crystal  case  theory  remark  result
freestanding (112)-oriented tetragonal HfO<sub>2</sub> (P42/nmc) thin film with a thickness of 8 cation layers  (a, b, c) = (3.6, 3.6, 5.2) Å for indexing, 2:1 Cl-for-O exchange on both faces, 1 O replaced per face per 36 Å² cell  r2SCAN+rVV10  not checked against measurements; it may have no barrier to the lower form; only metastable  surface energy γ (mean of both faces, relative to the crystal and free HCl and H2O at 0 K) 0.76 J/m2; relative energy ΔE with the bulk m-phase (P21/c) and isolated HCl and H<sub>2</sub>O at 0 K as reference states 344.5 meV per cation; ΔE per O → 2 Cl exchange vs. the bare slab (HCl in, H<sub>2</sub>O out, negative if favorable) -3.004 eV; energy relative to the most stable structure found for this film 65 meV per cation; absolute difference in E<sub>vac</sub> between the top and bottom surfaces 0.00 eV; IE shift vs. bare film (from bulk E<sub>v</sub>, avg. of both faces) 3.29 eV
a free-standing (001) film of 8 cation layers cut from polar orthorhombic (Pca21) ZrO2  polar axis c, with 1 × (F⁻ added on the positive face and O replaced by F on the negative face) per 27 Å² cell  r2SCAN on r2SCAN+rVV10 geometries  not checked against measurements  surface energy γ (mean of both faces, relative to the crystal and free HF and H2O at 0 K) 0.99 J/m2; relative energy ΔE with the bulk m-phase (P21/c) and isolated HF and H<sub>2</sub>O at 0 K as reference states 257.1 meV per cation; E<sub>rel</sub> of the parent crystal (reference: bulk monoclinic P21/c) 50.0 meV per cation; vacuum level (VL) offset of the +P face with respect to the −P face -0.94 eV
free-standing (100) slab of antipolar orthorhombic (Pbca) Hf<sub>0.5</sub>Zr<sub>0.5</sub>O<sub>2</sub> with 6 cation layers  bare 1×2 slab, Hf and Zr on alternating cation planes, indices based on a 10.0 × 5.2 × 5.1 Å unit cell  LDA on r2SCAN+rVV10 geometries  not checked against measurements  surface energy γ (mean of both faces) 2.05 J/m2; ΔE vs. bulk monoclinic (P21/c) 592.5 meV per cation; E<sub>rel</sub> of the parent crystal (reference: bulk monoclinic P21/c) 26.8 meV per cation; absolute difference in E<sub>vac</sub> between the top and bottom surfaces 0.00 eV